DFT results

Formula & System & Method & Average nearest-neighbour interatomic distance [Å] & Film thickness (nucleus to nucleus) [Å] & Shortest interatomic distance [Å] \\
\hline
rock-salt silver iodide & (110) slab, 10.6 Å film & GGA-PBEsol & 2.901 & 8.552 & 2.826 \\